DFT results

Crystal  Space group  Functional  Atomic volume [Å³ per atom]
ZrHf<sub>14</sub>PdO<sub>32</sub>  P1  r²SCAN  11.5
Al<sub>2</sub>CoMn<sub>2</sub>B<sub>2</sub>  Cmmm  r²SCAN  10.1